Calculated properties

At the r2SCAN meta-GGA level, Ca1 Mg1 Pt2 Si2 (No. 164) shows a Pt 5d orbital occupancy per atom of 9.1, a Pt 5d-band center vs. E$_{F}$ (occupied states) of -4.00 eV, a Si 3p orbital occupancy per atom of 3.3 and a Si 3p-band center vs. E$_{F}$ (occupied states) of -3.60 eV. At the r²SCAN+rVV10 level, F13 Rb1 Sb4 (No. 87) shows a hole effective mass m$_{h}$* in the (001) plane of 10 mₑ and a m$_{h}$* (∥ c) of 7.6 mₑ. According to r2SCAN meta-GGA, Ti2 V1 (No. 11) has a ⟨q$_{Bader}$⟩(Ti) of 0.46 e and a ⟨q$_{Bader}$⟩(V) of -0.91 e. According to r²SCAN+U, Cu1 Mg1 O7 V2 (No. 13) has a Cu 3d orbital occupancy per atom of 9.1, a normalized first moment of the occupied Cu 3d projected density of states about the VBM of -3.00 eV, a V 3d orbital occupancy per atom of 2.9, a normalized first moment of the occupied V 3d projected density of states about the VBM of -3.26 eV, an O 2p orbital occupancy per atom of 4.9 and a normalized first moment of the occupied O 2p projected density of states about the VBM of -2.29 eV. According to r2SCAN meta-GGA, Ir1 Sc1 Ti1 (No. 62) has a Sc 3d orbital occupancy per atom of 1.8, a Sc 3d-band center vs. E$_{F}$ (occupied states) of -2.03 eV, a Ti 3d orbital occupancy per atom of 2.9, a Ti 3d-band center vs. E$_{F}$ (occupied states) of -2.00 eV, an Ir 5d orbital occupancy per atom of 8.0 and an Ir 5d-band center vs. E$_{F}$ (occupied states) of -3.16 eV. According to r²SCAN + SOC, (NH4)2SrFe(CN)6 (P21/c) has a valence-band spin splitting of 0.00 meV, a VB spin-splitting coefficient α of 0.00 eV Å, a spin splitting of the conduction band of 0.00 meV and a spin-splitting strength α in the conduction band of 0.00 eV Å. At the r2SCAN meta-GGA level, FeCo3B4 (Pm) shows a Fe 3d orbital occupancy per atom of 6.8, a Fe 3d-band center vs. E$_{F}$ (occupied states) of -2.72 eV, a Co 3d orbital occupancy per atom of 7.8, a Co 3d-band center vs. E$_{F}$ (occupied states) of -2.32 eV, a B 2p orbital occupancy per atom of 2.6 and a B 2p-band center vs. E$_{F}$ (occupied states) of -5.71 eV. At the r2SCAN meta-GGA level, Co3Te4 (C2/m) shows a ħω_p of 2.24 eV, a Fermi velocity v$_{F}$ (rms) of 3.44 ×10⁵ m/s, a resistivity–mean free path product (ρλ) of 35.0 ×10⁻¹⁶ Ω m², a lowest free-carrier plasma energy of 1.46 eV, a maximum plasma energy ħω_p of 2.99 eV and a resistivity–mean free path product along the best axis of 20.2 ×10⁻¹⁶ Ω m². According to r2SCAN meta-GGA, Y2Ru2Zn (Immm) has an interband part of Im ε(ω) at a photon energy of 0.5 eV of 33, an interband part of Im ε(ω) at a photon energy of 0.75 eV of 29, an interband part of Im ε(ω) at a photon energy of 1 eV of 31, an interband part of Im ε(ω) at a photon energy of 1.25 eV of 30, an interband part of Im ε(ω) at a photon energy of 1.5 eV of 26 and an interband part of Im ε(ω) at a photon energy of 2 eV of 16. At the r2SCAN meta-GGA level, Ag1 La5 Mg4 (No. 123) shows a mean atomic volume of 30.7 Å3/atom. At the r2SCAN meta-GGA level, Cu2 La8 Ni1 (No. 12) shows a stiffness coefficient c$_{44}$ of 17.9 GPa, a stiffness coefficient c$_{55}$ of 6.7 GPa, a stiffness coefficient c$_{66}$ of 22.8 GPa, a stiffness coefficient c$_{15}$ of 2.4 GPa, a stiffness coefficient c$_{25}$ of 0.4 GPa and a stiffness coefficient c$_{35}$ of -4.7 GPa. According to r2SCAN meta-GGA, In3 La1 Mg1 Ni1 (No. 51) has a ħω_p of 2.50 eV, a Fermi velocity v$_{F}$ (rms) of 4.51 ×10⁵ m/s, a resistivity–mean free path product (ρλ) of 37.5 ×10⁻¹⁶ Ω m², a lowest free-carrier plasma energy of 2.41 eV, a maximum plasma energy ħω_p of 2.68 eV and a resistivity–mean free path product along the best axis of 33.9 ×10⁻¹⁶ Ω m². At the r²SCAN+rVV10 level, Ca1 In2 Sb4 Sr2 (No. 12) shows a stiffness coefficient c$_{11}$ of 57.5 GPa, a stiffness coefficient c$_{12}$ of 25.9 GPa, a stiffness coefficient c$_{13}$ of 16.3 GPa, a stiffness coefficient c$_{22}$ of 67.3 GPa, a stiffness coefficient c$_{23}$ of 35.4 GPa and a stiffness coefficient c$_{33}$ of 58.0 GPa. At the r2SCAN meta-GGA level, CaYPdAu (Amm2) shows an electric field gradient (EFG) V$_{zz}$ at calcium nuclei of -0.74 ×10²¹ V/m², an EFG asymmetry parameter η at the Ca site of 0.40, a modulus of the calcium nuclear quadrupole coupling e²Qq/h of 0.728 MHz, a maximum calcium nuclear quadrupole resonance (NQR) frequency of 0.154 MHz, an electric field gradient (EFG) V$_{zz}$ at yttrium nuclei of -2.78 ×10²¹ V/m² and an EFG asymmetry parameter η at the Y site of 0.13. At the HSE06 hybrid DFT level, ZnCr2Se2S2 (F-43m) shows a computed VBM–CBM gap of 1.93 eV. At the r2SCAN meta-GGA level, Ti3Ni4P4 (Immm) shows a ħω_p of 2.75 eV, a Fermi velocity v$_{F}$ (rms) of 2.52 ×10⁵ m/s, a resistivity–mean free path product (ρλ) of 17.4 ×10⁻¹⁶ Ω m², a lowest free-carrier plasma energy of 2.49 eV, a maximum plasma energy ħω_p of 2.96 eV and a resistivity–mean free path product along the best axis of 14.8 ×10⁻¹⁶ Ω m². According to r2SCAN meta-GGA, Ni6 Pt1 Ru1 (No. 123) has a K$_{0}$ of 220 GPa. According to r2SCAN meta-GGA, orthorhombic perovskite PbZrO$_{3}$ (No. 55) has a K$_{0}$ of 125 GPa. Measurements on it find a bulk modulus of 154 GPa (orthorhombic (I), Birch-Murnaghan fit with K' fixed at 4, high-pressure X-ray diffraction). At the r2SCAN meta-GGA level, Ag1 Cu1 Hf1 Se3 (No. 63) shows an E$_{f}$ of -0.79 eV per atom. At the r2SCAN meta-GGA level, Ca1 Co1 Y3 (No. 12) shows an E$_{f}$ of 0.02 eV per atom. At the r2SCAN meta-GGA level, F12 Hg4 K3 (No. 204) shows a real part of the dielectric function at 633 nm of 1.8 and an Im(ε) at 633 nm of 0.07. According to r2SCAN meta-GGA, YSc2AgC (P4/mmm) has an interband part of Im ε(ω) at a photon energy of 3 eV of 11 and an interband part of Im ε(ω) at a photon energy of 5 eV of 8.3. At the r²SCAN+rVV10 level, Br1 Cs2 Hg1 (No. 63) shows an optical reflectivity R at 450 nm of 7 %, an optical reflectivity R at 550 nm of 10 %, an optical reflectivity R at 633 nm of 16 % and an optical reflectivity R at 650 nm of 17 %. At the r²SCAN+U level, La2 Ni1 O6 Os1 (No. 148) shows a minimum Os–O interatomic distance of 2.01 Å, a minimum Ni–O interatomic distance of 2.06 Å and a minimum La–O interatomic distance of 2.39 Å. At the r2SCAN meta-GGA level, Y2PdAl6 (P-3m1) shows an electric field gradient (EFG) V$_{zz}$ at aluminum nuclei of 1.16 ×10²¹ V/m², an EFG asymmetry parameter η at the Al site of 0.77, a modulus of the aluminum nuclear quadrupole coupling e²Qq/h of 4.10 MHz and a maximum aluminum nuclear quadrupole resonance (NQR) frequency of 1.13 MHz. At the r2SCAN meta-GGA level, NbPt8 (I4/mmm) shows an electric field gradient (EFG) V$_{zz}$ at niobium nuclei of -1.45 ×10²¹ V/m², an EFG asymmetry parameter η at the Nb site of 0.00, a modulus of the niobium nuclear quadrupole coupling e²Qq/h of 11.2 MHz and a maximum niobium nuclear quadrupole resonance (NQR) frequency of 1.87 MHz. According to r²SCAN shifted to the HSE06 gap, Gd2SiO4Te (Pbcm) has a refractive index extrapolated to infinite wavelength of 2.31, a high-frequency dielectric constant of 5.32, an index of refraction n for 589 nm light of 2.42, a long-wavelength refractive-index anisotropy of 0.058, a Δn at 589 nm of 0.081 and an Abbe number (ν$_{d}$) of 12. At the r2SCAN meta-GGA level, Pt1 Sc6 Zn3 (No. 11) shows a D(E$_{F}$) of 0.66 per eV per atom. At the r2SCAN meta-GGA level, Ba1 In2 Pd2 (No. 139) shows a ρλ along the worst axis of 22.9 ×10⁻¹⁶ Ω m². According to r²SCAN shifted to the HSE06 gap, B2 S4 Sr1 (No. 66) has a refractive index along the a axis at 589 nm of 2.32, a n (E ∥ b, λ = 589 nm) of 2.17 and a refractive index n$_{c}$ at 589 nm of 2.17. According to r²SCAN+rVV10, Cl6 K1 Mg1 Pb1 (No. 163) has a Bader volume averaged over K sites of 21.6 Å3, a Bader volume averaged over Pb sites of 20.3 Å3, a Bader volume averaged over Mg sites of 5.5 Å3 and a Bader volume averaged over Cl sites of 34.6 Å3. According to r²SCAN+rVV10, Br7 I1 Pa3 (No. 156) has a 300 K effective density of valence-band states N$_{V}$ of 1.3e+20 per cm³, an energy offset ΔE to the next same-spin valence band of 2.83 eV and an energy spacing ΔE between the α- and β-spin valence-band tops of 0.13 eV.